According to DFT-LDA, B2NP (P-6m2) (remark: doubtful) has a C44 of 10.56 GPa and a Voigt-Reuss-Hill Poisson ratio ν_VRH of 0.286.

At the PET-MAD-S 1.6 (machine-learned potential) level, hcp aluminium (P63/mmc) shows a C44 of 17.24 GPa.

According to GGA-PBE, CsCl-type AuMg has a C44 of 50.01 GPa, a Voigt-Reuss-Hill Poisson ratio ν_VRH of 0.336, a longitudinal sound speed in the polycrystalline material of 3.466 km s⁻¹, a polycrystalline transverse sound velocity of 1.725 km s⁻¹ and an elastic Debye temperature θ_D of 219.8 K.

At the PET-OMAD-S (machine-learned potential) level, Ag3In (P-6m2) shows a C44 of 31.48 GPa, a Voigt-Reuss-Hill Poisson ratio ν_VRH of 0.348, a longitudinal sound speed in the polycrystalline material of 3.591 km s⁻¹, a polycrystalline transverse sound velocity of 1.734 km s⁻¹ and an elastic Debye temperature θ_D of 220.8 K.

According to MACE-MPA-0+D3(BJ) (machine-learned potential), NaSbO3 (sodium metaantimonate) (P4/mbm) has a C44 of 96.19 GPa.

At the MACE-MPA-0 (machine-learned potential) level, NbIr6Ge6 (P6/mmm) shows a C44 of 24.09 GPa.

At the GGA-PBEsol level, K (Im-3m) shows a C44 of 2.90 GPa and a Voigt-Reuss-Hill Poisson ratio ν_VRH of 0.343. Experiment gives it a C44 of 1.88 GPa (single crystal, 298 K, adiabatic) and a Poisson's ratio of 0.35 (bcc).

At the SevenNet-0 (machine-learned potential) level, W3MoGeSi7 (I4mm) shows a C44 of 51.58 GPa.

At the PET-OMAD-S (machine-learned potential) level, HfTiVN3 (P3m1) shows a C44 of 186.3 GPa, a Voigt-Reuss-Hill Poisson ratio ν_VRH of 0.272, a longitudinal sound speed in the polycrystalline material of 7.028 km s⁻¹, a polycrystalline transverse sound velocity of 3.933 km s⁻¹ and an elastic Debye temperature θ_D of 610.2 K.

According to GGA-PBEsol, Mg3BiH3 (Pm-3m) has a C44 of 18.06 GPa, a Voigt-Reuss-Hill Poisson ratio ν_VRH of 0.239, a longitudinal sound speed in the polycrystalline material of 4.623 km s⁻¹, a polycrystalline transverse sound velocity of 2.706 km s⁻¹ and an elastic Debye temperature θ_D of 323.4 K.

According to PET-OMat-S (machine-learned potential), TlGaAl2Sb4 (P-4m2) has a C44 of 30.50 GPa.

According to EAM (force field), PtCuAl3 (P-3m1) (remark: doubtful: it relaxed to a cell whose proportions differ from the given one's by over 8%) has a C44 of 20.14 GPa, a Voigt-Reuss-Hill Poisson ratio ν_VRH of 0.444, a longitudinal sound speed in the polycrystalline material of 3.802 km s⁻¹, a polycrystalline transverse sound velocity of 1.211 km s⁻¹ and an elastic Debye temperature θ_D of 163.3 K.

According to PET-MAD-S 1.6 (machine-learned potential), SnSi4CGe4 (R3m) has a C44 of 42.41 GPa, a Voigt-Reuss-Hill Poisson ratio ν_VRH of 0.280, a Vickers hardness H_V from an empirical formula of 6.312 GPa, a longitudinal sound speed in the polycrystalline material of 5.608 km s⁻¹, a polycrystalline transverse sound velocity of 3.101 km s⁻¹ and an elastic Debye temperature θ_D of 376.6 K.

At the PET-OMat-S (machine-learned potential) level, TiSi3C4 (P3m1) shows a C44 of 61.55 GPa, a Voigt-Reuss-Hill Poisson ratio ν_VRH of 0.261, a longitudinal sound speed in the polycrystalline material of 9.954 km s⁻¹, a polycrystalline transverse sound velocity of 5.663 km s⁻¹ and an elastic Debye temperature θ_D of 837.7 K.

According to MACE-MPA-0 (machine-learned potential), Pt2Au2CdGe (P-6m2) has a C44 of 4.10 GPa and a Voigt-Reuss-Hill Poisson ratio ν_VRH of 0.462.

At the PET-OMat-S (machine-learned potential) level, Fe3GeS4O (P-6m2) shows a C44 of 6.78 GPa.